First-principles data

According to DFT-PBEsol, LaAuGa6 in P4/mmm has a density of states within about 0.2 eV of the Fermi level of 0.271 states/eV per atom. At the HSEsol level, N5 Nb4 in I4/m (uniaxially strained by -0.75% along [100]) shows a density of states within about 0.2 eV of the Fermi level of 0.146 states/eV per atom, an energy relative to the unstrained cell of 1.057 meV/atom and a uniaxial stress, positive in tension of -4.192 GPa. At the rVV10 level, S5 Se1 Ti3 in R3 shows a density of states within about 0.2 eV of the Fermi level of 0.172 states/eV per atom, a shear modulus (Hill average) of 26.02 GPa, a Young's modulus (Hill average) of 64.36 GPa, an elastic constant C11 of 130.7 GPa, an elastic constant C12 of 29.20 GPa and an elastic constant C13 of 14.25 GPa. At the rev-vdW-DF2 level, B1 C1 V2 in Amm2 shows a density of states within about 0.2 eV of the Fermi level of 0.517 states/eV per atom and a mean Fermi velocity of 3.878 10⁵ m/s. According to DFT-PBEsol, Ag2Al3 in I4/mmm (on the lattice of Ru2Al3) has a density of states within about 0.2 eV of the Fermi level of 0.406 states/eV per atom, a Drude plasma energy (mean over directions) of 8.197 eV, a Drude plasma energy (in the basal plane) of 8.747 eV, a Drude plasma energy (along c) of 6.970 eV, a resistivity times mean free path, ρλ (mean over directions) of 7.162 10⁻¹⁶ Ω m² and a resistivity times mean free path, ρλ (in the basal plane) of 6.557 10⁻¹⁶ Ω m². At the SOGGA11 level, Ge1 Nb1 Si3 W1 in Cm shows a density of states within about 0.2 eV of the Fermi level of 0.273 states/eV per atom. According to DFT (LDA), B1 Fe2 In2 La1 in P4/mmm has a density of states within about 0.2 eV of the Fermi level of 0.760 states/eV per atom. According to DFT (LDA), SrAg2P2 in I4/mmm (on the lattice of SrPd2P2) has a density of states within about 0.2 eV of the Fermi level of 0.274 states/eV per atom. According to DFT (r2SCAN), Cu1 Pt1 W1 in P4/nmm (-2% biaxial strain parallel to (110)) has a density of states within about 0.2 eV of the Fermi level of 0.421 states/eV per atom, an energy relative to the unstrained cell of 9.787 meV/atom and a mean in-plane stress, positive in tension of -5.563 GPa. According to r2SCAN+D3(BJ), 1T-NbTe2 (under 1 GPa pressure) has a density of states within about 0.2 eV of the Fermi level of 0.620 states/eV per atom and a mean Fermi velocity of 4.641 10⁵ m/s. According to MVS, C1 Hf1 V2 in Cmmm (with the lattice vectors of HfTi2C) (remark: doubtful: the cells may be in different spin or electronic states, so their differences needn't come from the stated change) has a density of states within about 0.2 eV of the Fermi level of 0.716 states/eV per atom and a mean Fermi velocity of 2.590 10⁵ m/s. According to hybrid DFT (HSE06), Al3 Sc1 Zn2 in P6/mmm has a density of states within about 0.2 eV of the Fermi level of 0.323 states/eV per atom. According to DFT (r2SCAN), Au1 Ge1 P1 Se1 in R3m has a density of states within about 0.2 eV of the Fermi level of 0.144 states/eV per atom and a mean Fermi velocity of 4.258 10⁵ m/s. According to r2SCAN+rVV10, Co1 Ge1 Ti1 in P-62m (-3.6% strain along [11-20], no Poisson relaxation) has a density of states within about 0.2 eV of the Fermi level of 0.593 states/eV per atom, a spin polarisation near the Fermi level of 20.39 %, a largest spin moment on one atom of 0.569 μB, an energy relative to the unstrained cell of 16.76 meV/atom and a uniaxial stress, positive in tension of -11.58 GPa. According to HISS, Mn1 Ta2 V3 in R-3m (with the lattice vectors of Zr2V3Mn) has a density of states within about 0.2 eV of the Fermi level of 0.342 states/eV per atom. According to hybrid DFT (HSE06), Ba2 Zn1 in Amm2 (with the lattice vectors of Ba2Au) has a density of states within about 0.2 eV of the Fermi level of 0.847 states/eV per atom and a mean Fermi velocity of 2.678 10⁵ m/s. According to hybrid DFT (HSE06), Pt1 Sc3 Si2 Zn3 in P-62m has a density of states within about 0.2 eV of the Fermi level of 0.283 states/eV per atom. At the r2SCAN+rVV10 level, Cu3MoAs2 in P-4m2 shows a density of states within about 0.2 eV of the Fermi level of 0.293 states/eV per atom. At the DFT (LDA) level, Cu3In in Pm-3m (on the lattice of Ag3In) shows a density of states within about 0.2 eV of the Fermi level of 0.345 states/eV per atom and a mean Fermi velocity of 10.46 10⁵ m/s. At the TM level, B33 NiTi (-1.5% biaxial strain parallel to (001)) shows a density of states within about 0.2 eV of the Fermi level of 0.673 states/eV per atom and a mean Fermi velocity of 2.103 10⁵ m/s. At the AM05 level, Ag1 Mg1 Sn2 Sr1 in I-4m2 (uniaxially strained by +3% along [001]) shows a density of states within about 0.2 eV of the Fermi level of 0.223 states/eV per atom, an energy relative to the unstrained cell of 5.181 meV/atom and a uniaxial stress, positive in tension of 2.083 GPa. At the MS-B86bl level, AgZr3 in I4/mmm (on the lattice of MgZr3) shows a density of states within about 0.2 eV of the Fermi level of 1.288 states/eV per atom and a mean Fermi velocity of 2.486 10⁵ m/s. According to SCAN, MgY2In in Fm-3m has a density of states within about 0.2 eV of the Fermi level of 0.695 states/eV per atom and a mean Fermi velocity of 3.164 10⁵ m/s. According to rev-vdW-DF2, Au1 C1 Mo2 in R3m has a density of states within about 0.2 eV of the Fermi level of 0.787 states/eV per atom and a mean Fermi velocity of 3.185 10⁵ m/s. According to DFT-PBEsol, TiMoC in R-3m (on the lattice of TiNbC) has a density of states within about 0.2 eV of the Fermi level of 0.909 states/eV per atom, a Drude plasma energy (mean over directions) of 2.987 eV, a Drude plasma energy (in the basal plane) of 3.310 eV, a Drude plasma energy (along c) of 2.206 eV, a resistivity times mean free path, ρλ (mean over directions) of 13.40 10⁻¹⁶ Ω m² and a resistivity times mean free path, ρλ (in the basal plane) of 11.32 10⁻¹⁶ Ω m². According to r2SCAN+rVV10, Co1 Ni3 in R-3m (ε_biax = +2.4% in the (0001) plane, all other strains zero) has a density of states within about 0.2 eV of the Fermi level of 1.142 states/eV per atom, a mean Fermi velocity of 3.249 10⁵ m/s, a spin polarisation near the Fermi level of -75.23 %, a largest spin moment on one atom of 1.979 μB, an energy relative to the unstrained cell of 20.53 meV/atom and a mean in-plane stress, positive in tension of 11.88 GPa. As measured, unstrained Co1 Ni3 (Fm-3m) has an ordered moment of 1.9 μB (for Co, neutron diffraction). According to HSE12s, Al1 N2 S1 Ti4 in P-6m2 (with the lattice vectors of Ti4AlC2S) has a density of states within about 0.2 eV of the Fermi level of 0.431 states/eV per atom. At the DFT-PBEsol level, Nb1 Ru2 Zr1 in P4/mmm shows a density of states within about 0.2 eV of the Fermi level of 0.906 states/eV per atom, a mean Fermi velocity of 3.345 10⁵ m/s, a Drude plasma energy (mean over directions) of 4.959 eV, a Drude plasma energy (in the basal plane) of 4.989 eV, a Drude plasma energy (along c) of 4.898 eV and a resistivity times mean free path, ρλ (mean over directions) of 9.176 10⁻¹⁶ Ω m². According to OFR2, beta-Ti3Au in Pm-3n has a density of states within about 0.2 eV of the Fermi level of 0.926 states/eV per atom. According to DFT (r2SCAN), C2 N3 Ta2 Ti3 in P-6m2 has a density of states within about 0.2 eV of the Fermi level of 0.423 states/eV per atom, a spin polarisation near the Fermi level of 12.76 % and a largest spin moment on one atom of 0.600 μB. At the rMS-RPBEl level, LaCoNiAs2 in I-4m2 (-1% uniaxial strain along [001]) (remark: doubtful: it relaxed to a cell whose proportions differ from the given one's by over 8%) shows a density of states within about 0.2 eV of the Fermi level of 0.514 states/eV per atom, a spin polarisation near the Fermi level of -12.55 %, a largest spin moment on one atom of 1.286 μB, an energy relative to the unstrained cell of 0.385 meV/atom and a uniaxial stress, positive in tension of -0.457 GPa. According to DFT (r2SCAN), Ni1 Pd1 Ti2 in P4mm has a density of states within about 0.2 eV of the Fermi level of 1.072 states/eV per atom and a mean Fermi velocity of 2.200 10⁵ m/s.